Calculations on the reaction Mg-O + HF → Mg-F + H-O of one molecule with one Mg-O bond in amorphous CaMgSi2O6 network (at one 1.91 Å bond picked for a low product, with the attacked Mg bonded to 5 O, and the leaving O to 1 Si, 1 Mg and 1 Ca at angles of 98° and 123° to the bond, in the product) with r²SCAN+rVV10 (remark: a learned potential made the glass; other bonds change too; the molecule falls apart with no barrier; the attacked bond doesn't fully break) yield a QTAIM charge of the attacked Mg center of 1.70 e, a Bader charge q(O) of the leaving atom of -1.52 e, a partial charge (Bader) on the molecule's F of -0.86 e and a QTAIM charge of the transferred H atom of 0.68 e.